Computed values

rev-vdW-DF2//r2SCAN+rVV10 gives the reaction NiCp2 → C10H9Ni* + H* (by C-H scission; NiCp2 = bis(cyclopentadienyl)nickel) on clean ruthenium (0001) surface (A = 1.01 nm² per cell) (remark: not checked against measurements) a ΔEr for forming the adsorbed products from the non-interacting reactants, with the surface annealed of -4.29 eV.
DFT-r2SCAN gives Al_i in wurtzite indium(III) nitride (P6_3mc, hexagonal) a QTAIM charge of the Al atom with the defect in the +3 charge state of 2.39 e.